DFT results

Sn on In's site near the interface of amorphous HfO2 on amorphous In3GaZn2O8, 2.4 Å into the amorphous In3GaZn2O8 from interface 2, at a site bonded to 6 O by r²SCAN (remark: one site in one model; shallow levels aren't counted) -> thermodynamically stable charge state for all Fermi levels in the gap of amorphous In3GaZn2O8 1 e